Simulation summary

At the DFT (PBE) level, Cu₂InAlO₄ [#58] (remark: doubtful) shows a hole mass (harmonic mean over directions) of 3.218 m_e.

According to PBE+D3(BJ), a free-standing 2D crystal of SnSSe [#8] (1L) has a hole mass (harmonic mean over directions) of 0.402 m_e.

At the PBE+D3(BJ) level, In₆Ga₆TeS₂Se₉ [#157] shows a hole mass (harmonic mean over directions) of 0.186 m_e and an energy of mixing from In2Ga2SSe3 and In2Ga2TeSe3 in the P3m1 structure of -4.200 meV/atom.

At the DFT (PBEsol) level, Cs₂SiCl₅F [#107] (remark: doubtful) shows a hole mass (harmonic mean over directions) of 1.904 m_e.

According to DFT (r2SCAN), a free-standing 2D crystal of Zr₈N₈Cl₆IBr has a hole mass (harmonic mean over directions) of 0.502 m_e and an energy of mixing from Zr4N4Cl3Br and Zr4N4Cl3I as such sheets of 0.153 meV/atom.

At the DFT (PBE) level, YSc₂GaAlN₅ [#8] shows a hole mass (harmonic mean over directions) of 0.549 m_e.

According to GLLB-SC, a free-standing 2D crystal of ordered MoS₁.₅Te₀.₅ [#8] (1L) (remark: doubtful) has a hole mass (harmonic mean over directions) of 3.316 m_e.

At the PBE+D3(BJ) level, K₄ZnCd₃O₆ [#1] shows a hole mass (harmonic mean over directions) of 0.687 m_e and an energy of mixing from K2Cd2O3 and K2Zn2O3 in the P21/c structure of 2.549 meV/atom.